{"compound": "amorphous GaZnO_x with Ga/Zn = 5/1 (atomic ratio)", "method": "HSE06 hybrid DFT", "remark": "a learned potential made the glass", "Ga contribution to the valence band maximum [%]": 4, "Zn contribution to the valence band maximum [%]": 10, "O contribution to the valence band maximum [%]": 86}
{"compound": "amorphous Ga-Zn oxide (Ga:Zn = 1:1)", "method": "HSE06 hybrid DFT", "remark": "a learned potential made the glass", "Ga contribution to the valence band maximum [%]": 2, "Zn contribution to the valence band maximum [%]": 17, "O contribution to the valence band maximum [%]": 81}
{"compound": "amorphous Ga2O3", "method": "HSE06 hybrid DFT", "remark": "a learned potential made the glass", "Ga contribution to the valence band maximum [%]": 5, "O contribution to the valence band maximum [%]": 95}